HISS run on NaAgCdSiS2Se2 (P1) finished: calculated bandgap energy = 2.64 eV
HSE12s run on Mn2Fe3 (Fmmm, No. 69), pressurized to 6 GPa finished: net magnetization = 3.56 Bohr magnetons per atom
DFT-r2SCAN run on Sc3OsRuAu (I4/mmm, No. 139) finished: density ρ = 9.994 g/cc, nearest-neighbor distance averaged over all atoms = 2.776 Å, a-axis lattice constant = 4.625 Å, unit-cell edge length c = 19.36 Å, average distance from Ru to its 8 nearest neighbors = 2.776 Å, average distance from Os to its 8 nearest neighbors = 2.776 Å
MS1 run on Na4H4TeS3 (Cm, No. 8) finished: me* = 0.31 m0
r2SCAN+SOC run on antiperovskite Ca3AuN, uniaxial [001] strain of +1.2% finished: near-Fermi-level density of states (DOS, window half-width ≈ 0.2 eV) = 0.404 states/eV per atom, E(ε) − E(0) = 1.033 meV per atom, applied uniaxial stress (σ > 0 for tension) = 1.225 GPa
r2SCAN+SOC run on Ti6ZnSn2 (P-62m, No. 189) finished: volume = 18.0 Å3/atom
optB88-vdW run on PtPd2Al (I4/mcm, No. 140) finished: near-Fermi-level density of states (DOS, window half-width ≈ 0.4 eV) = 0.568 states/eV per atom
DFT-r2SCAN run on Ti3SnO8 (Immm, No. 71) finished: highest zone-center phonon frequency of the computed cell = 795.5 cm⁻¹
DFT-r2SCAN run on IrRu (Pmma, No. 51) finished: polycrystalline longitudinal sound velocity = 5.812 km/s, S-wave velocity of the polycrystalline material = 3.136 km/s, Debye temperature derived from elastic moduli = 433.2 K
SG4 run on SrAg2PtGe (I4mm) finished: volume = 20.6 Å3/atom
sX-LDA run on Al2NP (Cm, No. 8) finished: calculated bandgap energy = 0.55 eV
DFT-r2SCAN run on RbLiSnCl6 (P312, No. 149), +0.8% equibiaxial strain in (0001) (remark: without LO-TO splitting) finished: top zone-centre optical mode = 317 cm⁻¹
r2SCAN-L run on Ta2VMo3 (P4/mmm, No. 123), cell parameters taken from Ta2NbMo3 finished: calculated bandgap energy = 0.00 eV
PET-OMat-S (machine-learned potential) run on HfZrCSb (P63mc) finished: arithmetic mean of the Voigt and Reuss shear moduli = 66.06 GPa, Hill-averaged Young's modulus = 170.8 GPa, c11 = 207.6 GPa, c12 = 104.9 GPa, c13 = 98.29 GPa, c33 = 217.5 GPa
DFT-HSE06 run on ZrSiSe (P4/nmm, No. 129) finished: calculated bandgap energy = 0.00 eV
rVV10 run on TiS3 (Cmcm), -0.75% biaxial strain in the (010) plane finished: calculated minimum direct band gap = 0.227 eV [observed: unstrained TiS3 (P21/m): band gap 1.3 eV]